Computed values

formula & space group & functional & remark & energy of mixing from TaAl3 and TaCo3 in the I4/mmm structure [meV/atom] \\
\hline
Ta2Al3Co3 intermetallic & C222, no. 21 & PET-OMat-S (machine-learned potential) & doubtful: the cell and its end members may not have kept one structure & 72.92 \\